First-principles data

| formula | case | method | remark | result |
|---|---|---|---|---|
| CH3NCH adsorbed on Si-terminated ZrSi2(021) (axes c < a < b) | - | optB88-vdW//rev-vdW-DF2 | the same calculation in rev-vdW-DF2 missed its lab check | E_form (ref. CH₄(g), NH₃(g), H₂(g)) 1.51 eV |
| OCHNCHCO on the (111) surface of copper | - | optB88-vdW//rev-vdW-DF2 | the same calculation in rev-vdW-DF2 missed its lab check | E_f (vs. H₂O(g), CH₄(g), NH₃(g), H₂(g)) 5.50 eV |
| CN on the mixed aluminum/cobalt-terminated CoAl (110) surface | - | RPBE//rev-vdW-DF2 | the same calculation in rev-vdW-DF2 missed its lab check | E_form (ref. CH₄(g), NH₃(g), H₂(g)) 2.22 eV |
| CH₃C(CH)C(CH₂)CH₃ adsorbed on Ru/Si-terminated CsCl-type RuSi(110) | - | optB88-vdW//rev-vdW-DF2 | the same calculation in rev-vdW-DF2 missed its lab check | formation energy referenced to gas-phase CH₄ and H₂ 4.96 eV |
| adsorbed Ta(CH₃O)₃N species on the N-terminated (101̄1) facet of ε-phase TaN | - | optB88-vdW//rev-vdW-DF2 | the same calculation in rev-vdW-DF2 missed its lab check | ΔEf (vs. Ta(s), CH₄(g), H₂O(g), NH₃(g), H₂(g)) -3.92 eV |
| CCC on the (111) surface of rhodium | - | RPBE//rev-vdW-DF2 | the same calculation in rev-vdW-DF2 missed its lab check | formation energy referenced to gas-phase CH₄ and H₂ 6.14 eV |
| CH₂C(C)O on the (0001) surface of ruthenium | - | rev-vdW-DF2 | this method missed its lab check | E_form (ref. CH₄(g), H₂O(g), H₂(g)) 3.13 eV |
| SiHI(ads) on the mixed Mo–Si termination of tetragonal MoSi₂(110) | - | optB88-vdW//rev-vdW-DF2 | the same calculation in rev-vdW-DF2 missed its lab check; some starts fell apart, so it may be short-lived | E_form (ref. SiH₄(g), HI(g), H₂(g)) -1.96 eV |
| H interstitial near Si₃N₄ on both polar faces of GaN | 1.8 Å into the amorphous Si3N4 from interface 2, the N face, (000-1), of GaN against Si3N4, bonded to 1 N at charge +1, bonded to 1 Si at charge -1, Fermi level at the VBM of GaN, against H2 molecules | HSE | one site in one model; the H stays a proton, with its electrons on the stack's own atoms; not checked against measurements | E_form(q = 0) 0.31 eV |
| interstitial C defect in the near-interface region of a SiO₂/4H-SiC(112̄0) stack | 0.9 Å into the amorphous SiO2 from interface 1, bonded to 1 C + 1 O at charge +2, bonded to 1 O at charge -2, Fermi level at the VBM of 4H-SiC, against graphite | HSE | one site in one model; includes a wider rearrangement of the stack; not checked against measurements | E_form(q = +1) 1.21 eV |
| Mo((CH3)3CN)2(CH3NCH2)(N(CH3)2) adsorbed on Si-terminated Mo5Si3(110) | - | r2SCAN+rVV10//rev-vdW-DF2 | the same calculation in rev-vdW-DF2 missed its lab check | energy of formation from Mo(s), CH₄(g), NH₃(g) and H₂(g) 10.00 eV |
| substitutional hydrogen on an oxygen site, H_O, in amorphous indium gallium zinc oxide (In:Ga:Zn = 1:2:1) | mean over sites, EF = Ec, versus ½O₂ and ½H₂ | HSE | a learned potential made the glass; not checked against measurements; some of its traps are shallow in r2SCAN, and may ionise in a larger cell | E_form, charge state -1 4.36 eV |
| one added water molecule (whole or as two hydroxyls) in amorphous In-Zn oxide (In:Zn = 1:2) | at a site beside a void where it rests at charge 0 as two hydroxyls, with O bonded to Zn at 1.99 Å, In at 2.18 Å, In at 2.36 Å, and O bonded to In at 2.20 Å, In at 2.21 Å, Zn at 2.46 Å, Fermi level at the conduction band minimum, against water vapour | HSE06 (relaxed in HSE06) | a learned potential made the glass; not checked against measurements, and a related check on crystals missed; without dispersion; one site in one model | E_form, charge state 0 -1.18 eV |
| fluorine-on-oxygen substitutional defect in amorphous indium-gallium-zinc oxide (In:Ga:Zn molar ratio of 3:1:2) | O site originally coordinated by two Zn (1.93, 1.94 Å) and one In (2.05 Å), Fermi level at the CBM, referenced to ½F₂ and ½O₂ | HISS | a learned potential made the glass; not checked against measurements; one site in one model | E_form, charge state +1 -0.76 eV; E_form, charge state -1 0.81 eV |
| CHOH/β-Mo₂N(001) (mixed Mo/N termination) | - | RPBE//rev-vdW-DF2 | the same calculation in rev-vdW-DF2 missed its lab check; the program warned about an electronic state; some starts fell apart, so it may be short-lived | E_form (ref. CH₄(g), H₂O(g), H₂(g)) 1.94 eV |
| H interstitial near the amorphous HfO₂/amorphous Al₂O₃ interface | site in a-HfO₂ at 2.3 Å from interface no. 2, bound to 1 O in the +1 state and to 2 Hf in the -1 state, Fermi energy at the a-HfO₂ valence band edge, vs. H₂ molecules | HSE | one site in one model; not checked against measurements | E_form(q = +1) -3.49 eV |
| IrHCl₂ on the (111) surface of iridium | - | rev-vdW-DF2 | this method missed its lab check; some starts fell apart, so it may be short-lived | formation energy (reference species: Ir(s), HCl(g), H₂(g)) -1.32 eV |
| SiCl₂CH₃ on the mixed silicon/titanium-terminated Ti₅Si₃ (0001) surface | - | optB88-vdW//rev-vdW-DF2 | the same calculation in rev-vdW-DF2 missed its lab check; the program warned about an electronic state | E_f (vs. CH₄(g), SiH₄(g), HCl(g), H₂(g)) -3.99 eV |
| SiClF adsorbed on Si-terminated C49-TiSi2(021) (axes a < c < b) | - | r2SCAN+rVV10//rev-vdW-DF2 | the same calculation in rev-vdW-DF2 missed its lab check | E_f (vs. HF(g), SiH₄(g), HCl(g), H₂(g)) -2.88 eV |
| Si₂* on Si-terminated t-WSi₂(112) | - | optB88-vdW//rev-vdW-DF2 | the same calculation in rev-vdW-DF2 missed its lab check; the surface itself rearranges | formation energy referenced to gas-phase SiH₄ and H₂ -0.29 eV |
| HfO₂/Si(001) interface with a nearby oxygen vacancy | 4.2 Å into the amorphous HfO2 from interface 2, the lower (001) face of Si against HfO2, at a site bonded to 3 Hf, Fermi level at the VBM of Si, against O2 molecules | HISS | one site in one model; not checked against measurements | E_form(q = +1) 5.87 eV; E_form(q = 0) 7.01 eV |
| peroxide center from intrinsic hole trapping (q = +2) in amorphous indium-gallium-zinc oxide with a metal atom ratio of 2:1:2 | on atoms within a few Å of an O site at the top of the valence band, originally bonded to Zn at 1.91 Å, Zn at 1.95 Å, In at 2.04 Å, Zn at 2.22 Å, Fermi level at the conduction band minimum, against the perfect film | DD-PBE0 | a learned potential made the glass; not checked against measurements, and a related check on crystals missed; one site in one model | E_form, charge state +2 4.24 eV |
| cyclo[CCHCHCHCHCH] adsorbed on W(110) | - | RPBE//rev-vdW-DF2 | the same calculation in rev-vdW-DF2 missed its lab check | formation energy referenced to gas-phase CH₄ and H₂ 6.62 eV |
| CH3N(C)CHCN(C)CH3 adsorbed on Co(0001) | - | r2SCAN+rVV10//rev-vdW-DF2 | the same calculation in rev-vdW-DF2 missed its lab check | E_form (ref. CH₄(g), NH₃(g), H₂(g)) 8.90 eV |